Calculated properties

dissociation of adsorbed CH3CHCH into adsorbed CH3CCH and H on Mo(111); harmonic transition-state theory on rev-vdW-DF2 (remark: this method missed its lab check on barriers); 200 °C forward rate constant, log10(k/s⁻¹): 10.8; 300 °C forward rate constant, log10(k/s⁻¹): 11.2; 400 °C forward rate constant, log10(k/s⁻¹): 11.6; log10 k_b (s⁻¹ per site, unit coverages) at 300 °C: 4.2
amorphous phase of Al2SiO5, reaction Si-O + H2O → Si-OH + H-O of one molecule with one Si-O bond, single site picked for low TS energy, d(Si–O) = 1.61 Å, attacked Si coordination 4 O, leaving O coordination 1 Si + 1 Al, ∠Si–O–Al = 122°; r²SCAN+rVV10 (remark: a learned potential made the glass; other bonds change too); zero-point energy correction to the pre-reaction complex energy (relative to the free gas and the empty glass): 0.13 eV
Al adatom on a CsCl-type NiAl(100) surface whose outermost layer is aluminum, lowest-energy termination, no surface reconstruction; RPBE (remark: the same calculation in r2SCAN missed its lab check on pure metals' adatoms; this ideal face wouldn't be stable in equilibrium); migration energy: 0.86 eV; diffusion activation energy Q = E_f + E_m, stoichiometric crystal at 300 °C: 1.16 eV
CH(ad) + O(ad) → C(ad) + OH(ad) on (111)-oriented Cu; RPBE//rev-vdW-DF2; E_act vs. separately adsorbed reactants: 1.73 eV
InGaZnO4 (amorphous), O atom (bonded to 1 In and 2 Ga; 3.43 Å from the defect) at an O vacancy (charge +2; the missing O was bonded to 1 In and 2 Ga; nearest metals Ga at 1.9 Å, Ga at 2.2 Å, In at 2.3 Å, Zn at 2.8 Å and Zn at 2.9 Å); LAK on r²SCAN geometries (remark: such values missed their lab check; a learned potential made the glass); C_Q (e²qQ/h) of ¹⁷O: 5.10 MHz
EI fragmentation SnH2(OH)2 + e⁻ → [OH]⁺ + SnH2(OH) + 2e⁻ (gas phase); ωB97M-V//ωB97X-D3(BJ) (remark: not checked against measurements); thermochemical reaction threshold ΔE(0 K): 16.91 eV
single Ir adatom on suspended graphene with a tetravacancy made by removing one C atom and its three neighbours, each of its 6 edge atoms terminated by one H; rev-vdW-DF2 on r²SCAN+rVV10 geometries (remark: the same calculation in r2SCAN+rVV10 missed its lab check; a lower state that displaces an atom of the sheet isn't counted); −ΔE_ads at the most stable site, relative to the free atom: 3.51 eV; most favourable site energy, adatom on the perfect sheet taken as zero: -2.01 eV
Ta (elemental tantalum) [Im-3m], [1-10]-oriented step edge on the (110) face, unreconstructed, monatomic step, from vicinal (7 7 -2), terrace width 11.5 Å; RPBE on rescaled PBEsol geometries (remark: the same calculation in r2SCAN+rVV10 missed its lab check); E_step per period along the step: 805 meV; E_step per unit length: 170.5 meV/Å